Computed values

When a surface Ge atom (bonded to 3 Ge, and to Al of the adsorbate; 0.3 Å below the adsorbate-free surface's top heavy atom) beside reacted AlEt3 (split into C4H10Al (on Ge) and C2H5 (on Ge)) on clean Ge(100)-p(2×2) with buckled dimers (coverage 0.78 per nm²) is calculated with r²SCAN ΔSCF on r²SCAN+rVV10 geometries (remark: its lab check passed, but had no case like this; a 3p hole stands in for the 3d one; other products may be lower), the Ge 3d5/2 core-level binding energy (CLBE, from the surface's pre-adsorption vacuum level, aligned to one measured peak) is 33.58 eV, the ΔBE(Ge 3d5/2) vs. the substrate peak is -0.22 eV, the initial-state Ge 3d5/2 chemical shift referenced to the substrate signal is -0.26 eV and the Ge 3d5/2 final-state shift vs. the substrate line is 0.04 eV.
We ran HSE06 ΔSCF on r²SCAN+rVV10 geometries on a surface Ge atom (bonded to H and 3 Si; 2.0 Å below the adsorbate-free surface's top heavy atom) beside reacted SiH3(NiPr2) (split into C6H16ClNSi (with Cl from the slab, with no bond to the surface) and H (on Ge)) on Si0.5Ge0.5(100)-(2×1), with one Cl on each dimer atom (coverage 0.82 per nm²) (remark: its lab check passed, but had no case like this; one random arrangement of the alloy; a 3p hole stands in for the 3d one; other products may be lower) and found that its Ge 3d5/2 core-level binding energy (CLBE, from the surface's pre-adsorption vacuum level, aligned to one measured peak) is 35.22 eV and its ΔBE(Ge 3d5/2) vs. the substrate peak is 0.10 eV.
We ran PBEsol ΔSCF on r²SCAN+rVV10 geometries on a Ge atom (bonded to 4 Cl, and to O of the surface) of intact adsorbed GeCl4 on Ir(111) surface with a 1/4 ML (2×2) oxygen overlayer in fcc hollow sites (coverage 0.98 per nm²) (remark: its lab check passed, but had no case like this; a 3p hole stands in for the 3d one; at best metastable, as a reacted form is lower) and found that its EB(Ge 3d5/2) (EF = 0, calibrated to one experimental line) is 30.64 eV.